First-principles data

tetragonal CaIrRuGe$_2$ (I-4m2); PET-OMat-S (machine-learned potential); bulk modulus: 111 GPa